- hydrolysis of the Si–O bond in the SiGe cluster model Si(GeH3)3-OH by H2O in aqueous solution, associative reaction in pure water with 3 more waters included explicitly: LC-ωPBE-D3(BJ)/SMD//B3LYP-D4 (remark: this method missed its lab check; the change with temperature is unreliable) per-bond log10 TST rate (rate in s⁻¹) in water alone at T = 80 °C -1.9, per-bond log10 TST rate (rate in s⁻¹) in water alone at T = 160 °C -0.8
- H3O⁺-assisted cleavage of the Si–Ge bond by HF in water for the Si(GeH3)3-GeH3 cluster model of SiGe, microsolvated by 3 additional H2O, c(preassociated etchant) = 1 mol/L, direct path without an adduct: LC-ωPBE-D3(BJ)/SMD//B3LYP-D4 (remark: this method missed its lab check; the change with temperature is unreliable; ωB97M-V's barriers for Ge and SiGe are far above those from measured etch rates) log10(k_Eyring/s⁻¹) per bond at 80 °C with 1 mol/L pre-associated etchant -12.7
- HF-induced splitting of Ga(OH)2(H2O)-PH2 (GaP model cluster) at its Ga–P bond under aqueous conditions, with 3 extra water molecules treated explicitly, 1 mol L⁻¹ etchant, direct pathway involving no adduct: ωB97M-V/C-PCM//B3LYP-D4 (remark: this method missed its lab check; the change with temperature is unreliable; the metal has fewer neighbors than in many solids, so may react far more easily than its film; the metal may hold too few waters; ωB97M-V's barriers on metals are below measured ones) log10 of the pseudo-first-order Eyring rate constant per bond in s⁻¹ at 80 °C and 1 mol/L etchant 0.3
- the aqueous cleavage of the In-N bond of In(OH)F(H2O)-NHIn(OH)2(H2O) (a cluster model of InN) by H2O2 (keeping its O-O bond), 3 further explicit waters, etchant at 1 mol/L, a path on which the metal first binds the new group: LC-ωPBE-D3(BJ)/SMD//B3LYP-D4 (remark: this method missed its lab check; the change with temperature is unreliable; the metal has fewer neighbors than in many solids, so may react far more easily than its film; the metal may hold too few waters; ωB97M-V's barriers on metals are below measured ones; forms with a further bridge, which can be much lower, were left out) log10 of the pseudo-first-order Eyring rate constant per bond in s⁻¹ at 80 °C and 1 mol/L etchant 2.4
- H3PO4-assisted hydrolysis of the Ge-H bond in Ge(SiH3)3-H, a SiGe cluster model, in water, with 3 extra water molecules treated explicitly, 1 mol L⁻¹ etchant, direct pathway involving no adduct: LC-ωPBE-D3(BJ)/SMD//B3LYP-D4 (remark: this method missed its lab check; the change with temperature is unreliable; ωB97M-V's barriers for Ge and SiGe are far above those from measured etch rates) log10 of the pseudo-first-order Eyring rate constant per bond in s⁻¹ at 80 °C and 1 mol/L etchant -11.2, log10 of the pseudo-first-order Eyring rate constant per bond in s⁻¹ at 160 °C and 1 mol/L etchant -8.5
- the aqueous cleavage of the Si-N bond of Si(NH2)3-N(SiH3)2 (a cluster model of silicon nitride) by H2O2 (keeping its O-O bond), 3 further explicit waters, etchant at 1 mol/L, associative path: r²SCAN-D4/SMD//B3LYP-D4 (remark: this method missed its lab check; the change with temperature is unreliable; probably overstates the barrier, as another protonated group would leave first; rough, as its top isn't a saddle; ωB97M-V's Si-N barriers are far below those from measured etch rates) log10 of the pseudo-first-order Eyring rate constant per bond in s⁻¹ at 80 °C and 1 mol/L etchant 1.7
- Si-N cleavage reaction in the SiN_x wet etch by aqueous HF (model cluster Si(NH2)2(OH)-NHSiH3), extra explicit waters: 2, etchant: 1 M, mechanism: associative: PBE0-D3(BJ)/SMD//B3LYP-D4 (remark: this method missed its lab check; the change with temperature is unreliable; probably overstates the barrier, as another protonated group would leave first; a deeper minimum may come first, from which it would be higher; ωB97M-V's Si-N barriers are far below those from measured etch rates) log10 of the pseudo-first-order Eyring rate constant per bond in s⁻¹ at 80 °C and 1 mol/L etchant 6.1
- aqueous H2O2/F⁻ oxidation of the Si-H bond, with Si(SiH3)F2-H as a cluster model of silicon, 3 more explicit waters, c(etchant) = 1 mol/L, etchant preassembled, oxidation in multiple steps: PBE0-D3(BJ)/SMD//B3LYP-D4 (remark: this method missed its lab check; the change with temperature is unreliable) log10(k_Eyring/s⁻¹) per bond at 80 °C with 1 mol/L pre-associated etchant 4.1